transition-state theory on ωB97M-V//r2SCAN+rVV10 predicts that the reaction O-Co(EtCp)* + H2O → O-Co(OH)* + EtCpH (co-reactant's ligand exchange; following O-H* + Co(EtCp)2 → O-Co(EtCp)* + EtCpH; the grafted Co is bonded to one O and one OH of the surface) on low-cristobalite SiO2(101) with 4.9 single silanol groups per square nanometre (surface cell area 1.63 nm²) (remark: r2SCAN+rVV10 missed its lab check on barriers; a spin crossing wasn't calculated; its electronic state is in doubt; the products lie above the transition state) has a log10 of the rate coefficient in s⁻¹ for crossing the barrier out of the adsorbed state at 100 °C of 3.6, a log10 of the rate coefficient in s⁻¹ for crossing the barrier out of the adsorbed state at 200 °C of 5.7, a log10 of the rate coefficient in s⁻¹ for crossing the barrier out of the adsorbed state at 300 °C of 7.1 and a log10 of the rate coefficient in s⁻¹ for crossing the barrier out of the adsorbed state at 400 °C of 8.0.